Calculations on Ti3Zr2N5 (C2/m, No. 12) with GGA-PBE yield a ΔHf of -1.70 eV per atom.
With r²SCAN, we obtain for Ba2GeMoO6 (P4/mmm) (remark: doubtful: it includes the strain energy of another functional's geometry) a ΔHf of -2.45 eV per atom.
Calculations on NiY3C4 (Immm, No. 71) with GGA-PBE yield a largest local magnetic moment (spin contribution) of 0.000 Bohr magnetons.
Calculations on Sn4SSe2Te (Pm, No. 6) (fixed Ge4SSe2Te cell) with LDA (remark: doubtful) yield a DOS near EF (about ±0.2 eV) of 0.066 states/eV per atom.